1. Ga2PAs (P21/m, #11), neutral missing arsenic atom, 32-atom cell, chemical potentials of the pure elements: PBEsol energy of formation 2.3 eV